metallic silver (111) surface, 14.4 Å film by DFT (r2SCAN) (remark: doubtful: it includes the strain energy of another functional's geometry) -> surface energy 0.87 J/m2; vs expt.: Ag (Fm-3m): mean surface energy 1.14 J/m²
AlScLuN3 (010) surface (space group Imm2, no. 44), 9.0 Å film by PET-OMAD-S (machine-learned potential) -> surface energy 0.95 J/m2
ordered Ge0.5Si0.5O2 (110) surface (space group I41md, no. 109), 6.5 Å film by DFT (r2SCAN) (remark: doubtful: it includes the strain energy of another functional's geometry) -> surface energy 1.25 J/m2
ordered Ga0.25Al0.75Sb (11-20) surface (space group R3m, no. 160), 6.6 Å film by DFT (PBE) -> surface energy 0.54 J/m2
ordered Mg0.5Hg0.5S0.75Se0.25 (11-20) surface (space group R3m, no. 160), 4.2 Å film by PET-OMAD-S (machine-learned potential) -> surface energy 0.26 J/m2
Al2GaP3 (11-20) surface (space group P3m1, no. 156), 5.8 Å film by DFT (PBEsol) -> surface energy 1.02 J/m2
ordered GaP0.5As0.25Sb0.25 (11-20) surface (space group R3m, no. 160), 8.1 Å film by PET-OMat-S (machine-learned potential) -> surface energy 0.50 J/m2
titanium(II) selenide (100) surface (space group Pnma, no. 62), 6.4 Å film by DFT-LDA (remark: doubtful: it includes the strain energy of another functional's geometry) -> surface energy 1.58 J/m2
hexagonal close-packed palladium (10-10) surface, 19.2 Å film by PET-OMat-S (machine-learned potential) -> surface energy 1.28 J/m2; vs expt.: Pd (fcc, Fm-3m): mean surface energy 2.1 J/m²
L12 Co3Ti (111) surface (space group Pm-3m, no. 221), 6.1 Å film by PET-OMat-S (machine-learned potential) -> surface energy 2.26 J/m2
C40 NbSi2 (space group P6222), (0001) surface, 4.4 Å film by PET-MAD-S 1.6 (machine-learned potential) -> surface energy 2.24 J/m2
ZnCl2 (space group Pna21), (100) surface, 12.8 Å film by DFT (PBE) (remark: doubtful: it includes the strain energy of another functional's geometry) -> surface energy 0.24 J/m2
rocksalt potassium fluoride (001) surface, 16.3 Å film by DFT (r2SCAN) (remark: doubtful: it includes the strain energy of another functional's geometry) -> surface energy 0.24 J/m2
tetragonal LaVO4 (space group I41/amd), (110) surface, 7.9 Å film by DFT (PBEsol) -> surface energy 0.68 J/m2
Ni2MnScP2 (010) surface (space group Pmc21, no. 26), 13.7 Å film by DFT (PBEsol) -> surface energy 1.93 J/m2
AlGaNAs (11-20) surface (space group P3m1, no. 156), 9.0 Å film by DFT (PBE) -> surface energy 0.04 J/m2
CuAlTe2 (space group R-3m), (11-20) surface, 5.9 Å film by DFT (r2SCAN) (remark: doubtful: it includes the strain energy of another functional's geometry) -> surface energy 0.56 J/m2
ferroelectric orthorhombic hafnium dioxide (100) surface, 7.9 Å film by DFT (PBE) -> surface energy 1.19 J/m2
ordered TiGa0.5Al0.5 (110) surface (space group Pmmm, no. 47), 6.9 Å film by DFT-LDA (remark: doubtful: it includes the strain energy of another functional's geometry) -> surface energy 1.90 J/m2
ZrTaCN (space group R3m), (11-20) surface, 9.6 Å film by MS2 (remark: doubtful: it includes the strain energy of another functional's geometry) -> surface energy 3.00 J/m2
monoclinic zirconium oxide (010) surface, 10.5 Å film by rigid-ion Morse (force field) -> surface energy 3.87 J/m2; vs expt.: ZrO2 (monoclinic, P21/c): mean surface energy 1.9 J/m² (surface enthalpy, derived from calorimetric data)
ilmenite cadmium metastannate (11-20) surface (space group R-3, no. 148), 8.2 Å film by r2SCAN+D3(BJ) (remark: doubtful: it includes the strain energy of another functional's geometry) -> surface energy 1.48 J/m2
ε-Cu3Sn (space group Pmmn), (100) surface, 6.4 Å film by DFT (PBEsol) -> surface energy 1.11 J/m2
Mn2SSe (space group P3m1), (11-20) surface, 6.0 Å film by PET-OMat-S (machine-learned potential) (remark: not the ground state) -> surface energy 0.41 J/m2
W3Ge2Si4 (100) surface (space group Fmm2, no. 42), 4.6 Å film by DFT (PBE) -> surface energy 1.90 J/m2
SnGeTe2 (space group Cm), (010) surface, 6.4 Å film by DFT (PBEsol) -> surface energy 0.43 J/m2
PtAg3 (111) surface (space group Pm-3m, no. 221), 6.9 Å film by EAM (force field) -> surface energy 1.25 J/m2
TiLiO2 (100) surface (space group I41/amd, no. 141), 4.1 Å film by DFT (PBEsol) (remark: doubtful: it includes the strain energy of another functional's geometry) -> surface energy 1.07 J/m2
PbTl (11-20) surface (space group R-3m, no. 166), 6.9 Å film by AM05 (remark: doubtful: it includes the strain energy of another functional's geometry) -> surface energy 0.36 J/m2
In2AlP3 (space group P-3m1), (10-10) surface, 13.2 Å film by PET-OMAD-S (machine-learned potential) -> surface energy 0.75 J/m2
CoCuAl2 (space group Pmn21), (100) surface, 8.3 Å film by DFT (PBEsol) -> surface energy 1.56 J/m2
FeCo (010) surface (space group Cmmm, no. 65), 8.1 Å film by EAM (force field) -> surface energy 1.78 J/m2